Computed values

crystal & symmetry & functional & result & expt. \\
\hline
monoclinic Ga2TeSeS & Cc & r2SCAN+rVV10 shifted to the HSE06 gap & refractive index nearly perpendicular to (100) at a wavelength of 589 nm 2.81; refractive index n along [010] at λ = 589 nm 2.82; n (λ = 589 nm, E at 10° to c) 2.91 & - \\
monoclinic C2H6MnO6 & P21/c & r2SCAN+U+rVV10 shifted to the HSE06 gap & refractive index n along [010] at λ = 589 nm 1.53; n (λ = 589 nm, E at 43° to c) 1.53; RI at 589 nm (vibration direction 35° from a) 1.61 & - \\
tetragonal TiCu2Cs2S4 & P42/mcm & r2SCAN+rVV10 shifted to the HSE06 gap & real part of the refractive index at 589 nm with the electric field perpendicular to c 2.53; refractive index nc at 589 nm 2.28 & - \\
AgZnPS4 & Pna21 & r2SCAN shifted to the HSE06 gap & refractive index n along [100] at λ = 589 nm 2.48; refractive index n along [010] at λ = 589 nm 2.53; refractive index nc at 589 nm 2.52 & - \\
tetragonal AuNaO & I4/mmm & r2SCAN shifted to the HSE06 gap & real part of the refractive index at 589 nm with the electric field perpendicular to c 2.44; refractive index nc at 589 nm 2.19 & - \\
KCu2OsBr8 & P-1 & r2SCAN+rVV10 shifted to the HSE06 gap & RI at 589 nm (vibration direction 44° from a) 1.45; RI at 589 nm (vibration direction 46° from a) 1.87; refractive index at 589 nm in a direction 24° from the b axis 2.26 & - \\
tetragonal Li7AsN4 & P42/nmc & r2SCAN shifted to the HSE06 gap & real part of the refractive index at 589 nm with the electric field perpendicular to c 2.09; refractive index nc at 589 nm 2.06 & - \\
monoclinic WCrSr2O6 & P21/c & r2SCAN+U shifted to the HSE06 gap & n(589 nm, E ⊥ ab) 1.79; refractive index n along [100] at λ = 589 nm 2.08; refractive index n along [010] at λ = 589 nm 2.10 & - \\
orthorhombic PaNiRbS3 & Cmcm & r2SCAN shifted to the HSE06 gap & refractive index n along [100] at λ = 589 nm 3.61; refractive index n along [010] at λ = 589 nm 2.66; refractive index nc at 589 nm 4.11 & - \\
γ-BiB3O6 & - & r2SCAN shifted to the HSE06 gap & RI at 589 nm (vibration direction 6° from a) 1.98; refractive index n along [010] at λ = 589 nm 1.98; refractive index at 589 nm approximately along c* 2.03 & BiB3O6 (C2): refractive index 1.917 (single crystal, at 1064 nm, greatest principal value, 298 K) \\
monoclinic TaScCd2O6 & P21/c & r2SCAN shifted to the HSE06 gap & n (λ = 589 nm, E at 48° to c) 2.18; refractive index n along [010] at λ = 589 nm 2.20; RI at 589 nm (vibration direction 14° from a) 2.21 & - \\
monoclinic Pb10O13B3I3 & Cc & r2SCAN shifted to the HSE06 gap & refractive index n along [100] at λ = 589 nm 2.28; n(589 nm, E ⊥ ab) 2.34; refractive index n along [010] at λ = 589 nm 2.35 & - \\
trigonal TiNa2K3F9 & P-3m1 & r2SCAN shifted to the HSE06 gap & real part of the refractive index at 589 nm with the electric field perpendicular to c 1.45; refractive index nc at 589 nm 1.46 & - \\
triclinic C16H12Cl2O2 & P-1 & r2SCAN+rVV10 shifted to the HSE06 gap & n (λ = 589 nm, E at 3° to c) 1.66; refractive index at 589 nm in a direction 50° from the b axis 1.89; RI at 589 nm (vibration direction 35° from a) 1.91 & - \\
scheelite-type Mo2TmNaO8 & I-4 & r2SCAN shifted to the HSE06 gap & real part of the refractive index at 589 nm with the electric field perpendicular to c 2.20; refractive index nc at 589 nm 2.11 & - \\
monoclinic Au2O6S & Pc & r2SCAN shifted to the HSE06 gap & refractive index nc at 589 nm 1.98; refractive index n at 589 nm for polarisation normal to (100) 2.41; refractive index n along [010] at λ = 589 nm 2.44 & - \\
monoclinic BaGeTe3 & C2/m & r2SCAN+rVV10 shifted to the HSE06 gap & RI at 589 nm (vibration direction 36° from a) 3.21; n (λ = 589 nm, E at 38° to c) 3.44; refractive index n along [010] at λ = 589 nm 3.51 & - \\
triclinic Al2MgSi6O16 & P1 & r2SCAN shifted to the HSE06 gap & n (λ = 589 nm, E at 37° to c) 1.47; refractive index at 589 nm in a direction 40° from the b axis 1.47; RI at 589 nm (vibration direction 32° from a) 1.48 & - \\
tetragonal Bi2Sr2Ba2O & I4/mmm & r2SCAN+rVV10 shifted to the HSE06 gap & real part of the refractive index at 589 nm with the electric field perpendicular to c 3.39; refractive index nc at 589 nm 3.45 & - \\
C8H12O5 & P-1 & r2SCAN+rVV10 shifted to the HSE06 gap & n (λ = 589 nm, E at 42° to c) 1.52; n (λ = 589 nm, E at 49° to c) 1.65; refractive index at 589 nm in a direction 10° from the b axis 1.75 & - \\
monoclinic SnCu2I4 & C2/m & r2SCAN+rVV10 shifted to the HSE06 gap & refractive index n at 589 nm for polarisation normal to (100) 2.56; refractive index n along [010] at λ = 589 nm 2.70; refractive index nc at 589 nm 2.76 & - \\
monoclinic CaBa2P2 & P21/c & r2SCAN+rVV10 shifted to the HSE06 gap & n (λ = 589 nm, E at 23° to c) 2.99; refractive index n along [010] at λ = 589 nm 3.09; RI at 589 nm (vibration direction 16° from a) 3.11 & - \\
orthorhombic PaInSe3 & Cmcm & r2SCAN+rVV10 shifted to the HSE06 gap & refractive index n along [100] at λ = 589 nm 4.06; refractive index n along [010] at λ = 589 nm 3.80; refractive index nc at 589 nm 3.98 & - \\
rhombohedral TlK2AsBr6 & R3 & r2SCAN+rVV10 shifted to the HSE06 gap & real part of the refractive index at 589 nm with the electric field perpendicular to c 2.50; refractive index nc at 589 nm 2.43 & - \\
rhombohedral ZrEr3Tl3Se8 & R-3m & r2SCAN+rVV10 shifted to the HSE06 gap & real part of the refractive index at 589 nm with the electric field perpendicular to c 3.13; refractive index nc at 589 nm 3.19 & - \\
hexagonal KFrPo2 & P-6m2 & r2SCAN+rVV10 shifted to the HSE06 gap & real part of the refractive index at 589 nm with the electric field perpendicular to c 2.01; refractive index nc at 589 nm 3.01 & - \\
orthorhombic BaOHBr & Pnma & r2SCAN shifted to the HSE06 gap & refractive index n along [100] at λ = 589 nm 1.77; refractive index n along [010] at λ = 589 nm 1.81; refractive index nc at 589 nm 1.76 & - \\
rhombohedral NpY3Na3Se8 & R-3m & r2SCAN+rVV10 shifted to the HSE06 gap & real part of the refractive index at 589 nm with the electric field perpendicular to c 2.59; refractive index nc at 589 nm 2.35 & - \\
C6H14O9 & C2/c & r2SCAN+rVV10 shifted to the HSE06 gap & refractive index n along [010] at λ = 589 nm 1.57; refractive index nc at 589 nm 1.59; refractive index n along [100] at λ = 589 nm 1.62 & - \\
monoclinic NbNdO4 & C2/c & r2SCAN shifted to the HSE06 gap & refractive index n along [010] at λ = 589 nm 2.07; refractive index nearly perpendicular to (100) at a wavelength of 589 nm 2.11; n (λ = 589 nm, E at 7° to c) 2.18 & - \\
ReTe2 & P-1 & r2SCAN+rVV10 shifted to the HSE06 gap & n(589 nm, E ⊥ ab) 3.81; refractive index at 589 nm in a direction 20° from the b axis 4.92; RI at 589 nm (vibration direction 9° from a) 5.23 & - \\
triclinic (NH4)2Zn5(HPO3)6·4H2O & P-1 & r2SCAN+rVV10 shifted to the HSE06 gap & RI at 589 nm (vibration direction 31° from a) 1.56; refractive index at 589 nm in a direction 40° from the b axis 1.58; n (λ = 589 nm, E at 24° to c) 1.58 & - \\